Computed values

[rev-vdW-DF2] bare GaN(10-10), ordered monolayer of the phosphonic acid C12H11O3P (R-PO(OH)2 → RPO3H* + H*, R = biphenyl-4-yl, H* on a surface anion), 4.06 molecules per nm², 2 per cell (remark: not checked against measurements; protons moved, so the layer isn't quite the equation's product): reaction energy per molecule (from the uncoated surface and the gas, negative if favourable) = -4.92 eV, reaction energy per area (from the uncoated surface and the gas, negative if favourable) = -20.0 eV/nm²